Simulation summary

* PdSiS3 in C2/m: DFT (LDA) (remark: doubtful: it includes the strain energy of another functional's geometry) formation energy -0.63 eV per atom
* Co8Cu in I4/mmm: DFT (r2SCAN) formation energy 0.02 eV per atom
* LaHf2Ir2 in I4/mmm: DFT (r2SCAN) formation energy -0.90 eV per atom
* TaRhCu4 in F-43m: BLYP formation energy -0.12 eV per atom
* NbPd4 in I4/m: DFT-PBEsol formation energy -0.38 eV per atom
* RuPt7Al8 in Pm-3m: PET-OMat-S (machine-learned potential) formation energy -0.92 eV per atom
* Mg5PdAg4 in P4/mmm: DFT-PBEsol formation energy -0.34 eV per atom
* TiPd2Zn in I4/mmm: mBEEF (remark: doubtful: it includes the strain energy of another functional's geometry) formation energy -0.70 eV per atom